Simulation summary

Compound	Symmetry	System	Theory	Result
trigonal Ni6Rh3Sb7Te5	P31m	(0001) face, slab: large	the study of adsorption in BEEF-vdW (on RPBE's structures)	Bayesian error estimate σ for the adsorption energy of carbon (BEEF-vdW) 0.26 eV; BEEF-vdW uncertainty in the adsorption energy of CH3 0.17 eV; BEEF-vdW ensemble uncertainty in the adsorption energy difference between C and CH3 0.30 eV
cubic LuScCu4	F-43m	(100) face	the study of adsorption in BEEF-vdW (on RPBE's structures)	Bayesian error estimate σ for the adsorption energy of carbon (BEEF-vdW) 0.29 eV
tetragonal Pt4Zn3Al	P4/mmm	(104) face, slab: large	the study of adsorption in BEEF-vdW (on RPBE's structures)	Bayesian error estimate σ for the adsorption energy of carbon (BEEF-vdW) 0.35 eV; Bayesian error estimate σ for the adsorption energy of oxygen (BEEF-vdW) 0.35 eV; BEEF-vdW ensemble uncertainty in the adsorption energy difference between C and O 0.53 eV
WPt3	Pmmn	(001) surface, slab: large	the study of adsorption in BEEF-vdW (on RPBE's structures)	Bayesian error estimate σ for the adsorption energy of carbon (BEEF-vdW) 0.24 eV; Bayesian error estimate σ for the adsorption energy of oxygen (BEEF-vdW) 0.51 eV; BEEF-vdW ensemble uncertainty in the adsorption energy difference between C and O 0.66 eV